DFT results

rMS-RPBEl run on PbGe3 in I-42d, tetragonal finished: density of states within about 0.4 eV of the Fermi level = 0.097 states/eV per atom
GGA-PBEsol run on ordered Hf0.5Ti2.5MoGa2 in C2/m, monoclinic finished: density of states within about 0.4 eV of the Fermi level = 0.587 states/eV per atom